Calculated properties

According to PET-OMat-S (machine-learned potential), triclinic BaAsP2 (P-1) has a shear modulus (Hill average) of 20.96 GPa, a Young's modulus (Hill average) of 53.33 GPa, a highest zone-centre vibration of the computed cell of 411.4 cm⁻¹, an energy of mixing from BaP3 and BaAs3 in the C2/m structure of 12.10 meV/atom, a Poisson's ratio (Hill average) of 0.272 and a longitudinal speed of sound in a polycrystal of 3.952 km/s.
According to PET-OMat-S (machine-learned potential), monoclinic Ag2Al2Se3S (C2) has a shear modulus (Hill average) of 17.98 GPa, a Young's modulus (Hill average) of 48.55 GPa, a highest zone-centre vibration of the computed cell of 397.2 cm⁻¹, an energy of mixing from AgAlS2 and AgAlSe2 in the I-42d structure of 2.877 meV/atom, a Poisson's ratio (Hill average) of 0.350 and a longitudinal speed of sound in a polycrystal of 4.111 km/s.
At the PET-OMat-S (machine-learned potential) level, tetragonal YAu4Sn (P4/mmm) shows a shear modulus (Hill average) of 26.85 GPa, a Young's modulus (Hill average) of 73.10 GPa, an elastic constant C11 of 110.7 GPa, an elastic constant C12 of 76.16 GPa, an elastic constant C13 of 64.33 GPa and an elastic constant C33 of 168.4 GPa.
At the DFT-PBEsol level, monoclinic Ca2Pd2TeSeO12 (C2) shows a shear modulus (Hill average) of 54.40 GPa, a Young's modulus (Hill average) of 140.4 GPa, a highest zone-centre vibration of the computed cell of 672.9 cm⁻¹, an energy of mixing from CaPdSeO6 and CaPdTeO6 in the P312 structure of 2.092 meV/atom, a Poisson's ratio (Hill average) of 0.290 and a longitudinal speed of sound in a polycrystal of 5.996 km/s.
At the PET-OMat-S (machine-learned potential) level, tetragonal WPtCu (P4/nmm) shows a shear modulus (Hill average) of 85.53 GPa, a Young's modulus (Hill average) of 226.7 GPa, an elastic constant C11 of 397.5 GPa, an elastic constant C12 of 126.8 GPa, an elastic constant C13 of 159.8 GPa and an elastic constant C33 of 273.9 GPa.
According to DFT-r2SCAN, LaY5C3Se3 (Cm) has a shear modulus (Hill average) of 64.91 GPa, a Young's modulus (Hill average) of 159.6 GPa, an energy of mixing from Y2CSe and La2CSe in the R-3m structure of 18.61 meV/atom, a Poisson's ratio (Hill average) of 0.229, a longitudinal speed of sound in a polycrystal of 5.721 km/s and a transverse speed of sound in a polycrystal of 3.392 km/s.
According to PET-MAD-S 1.6 (machine-learned potential), Cs2SnCl2At2 (I4/mmm) has a shear modulus (Hill average) of 8.40 GPa, a Young's modulus (Hill average) of 21.06 GPa, an elastic constant C11 of 29.74 GPa, an elastic constant C12 of 11.12 GPa, an elastic constant C13 of 4.18 GPa and an elastic constant C33 of 29.93 GPa.
At the MACE-MPA-0 (machine-learned potential) level, trigonal SrAlSi2 (P-3m1) shows a shear modulus (Hill average) of 28.90 GPa, a Young's modulus (Hill average) of 74.35 GPa, an elastic constant C11 of 98.16 GPa, an elastic constant C12 of 38.18 GPa, an elastic constant C13 of 40.27 GPa and an elastic constant C33 of 88.24 GPa.
According to PET-OMat-S (machine-learned potential), SrRu2O6 (P-31m) has a shear modulus (Hill average) of 38.44 GPa, a Young's modulus (Hill average) of 101.1 GPa, an elastic constant C11 of 212.1 GPa, an elastic constant C12 of 113.6 GPa, an elastic constant C13 of 52.63 GPa and an elastic constant C33 of 84.56 GPa.
At the PET-OMAD-S (machine-learned potential) level, tetragonal La4Zr3TiSi4 (I-42m) shows a shear modulus (Hill average) of 27.39 GPa, a Young's modulus (Hill average) of 72.67 GPa, a highest zone-centre vibration of the computed cell of 285.1 cm⁻¹, an energy of mixing from LaZrSi and LaTiSi in the P4/nmm structure of 4.532 meV/atom and a Poisson's ratio (Hill average) of 0.327.
According to PET-MAD-S 1.6 (machine-learned potential), tetragonal Hf2MoSi2 (P4/mbm) has a shear modulus (Hill average) of 121.6 GPa, a Young's modulus (Hill average) of 291.6 GPa, an elastic constant C11 of 336.3 GPa, an elastic constant C12 of 91.53 GPa, an elastic constant C13 of 81.95 GPa and an elastic constant C33 of 275.6 GPa.
At the GFN1-xTB (tight binding) level, monoclinic Ga2AlInP3As (Cm) shows a shear modulus (Hill average) of 32.09 GPa, a Young's modulus (Hill average) of 83.49 GPa, a Poisson's ratio (Hill average) of 0.301, a Vickers hardness (empirical estimate) of 4.845 GPa, a longitudinal speed of sound in a polycrystal of 5.271 km/s and a transverse speed of sound in a polycrystal of 2.813 km/s.
According to SevenNet-0 (machine-learned potential), tetragonal MoNi2Cu (P4/mmm) (remark: doubtful: it relaxed to a cell whose proportions differ from the given one's by over 8%) has a shear modulus (Hill average) of 73.01 GPa, a Young's modulus (Hill average) of 200.0 GPa, an elastic constant C11 of 359.0 GPa, an elastic constant C12 of 196.2 GPa, an elastic constant C13 of 236.4 GPa and an elastic constant C33 of 265.8 GPa.
According to SevenNet-0 (machine-learned potential), CsLaTe2 (R-3m) has a shear modulus (Hill average) of 8.72 GPa, a Young's modulus (Hill average) of 22.84 GPa, an elastic constant C11 of 37.01 GPa, an elastic constant C12 of 15.61 GPa, an elastic constant C13 of 13.03 GPa and an elastic constant C33 of 25.52 GPa.
At the PET-MAD-S 1.6 (machine-learned potential) level, tetragonal SrPtZn (P4/nmm) shows a shear modulus (Hill average) of 24.07 GPa, a Young's modulus (Hill average) of 63.15 GPa, an elastic constant C11 of 92.24 GPa, an elastic constant C12 of 29.89 GPa, an elastic constant C13 of 47.86 GPa and an elastic constant C33 of 68.14 GPa.
According to Stillinger-Weber (force field), monoclinic Cd2Zn4STeSe4 (Cm) has a shear modulus (Hill average) of 34.11 GPa, a Young's modulus (Hill average) of 87.75 GPa, a highest zone-centre vibration of the computed cell of 410.3 cm⁻¹, an energy of mixing from Cd2Zn4STe5 and Cd2Zn4SSe5 in the Cm structure of 6.604 meV/atom, a Poisson's ratio (Hill average) of 0.286 and a longitudinal speed of sound in a polycrystal of 4.615 km/s.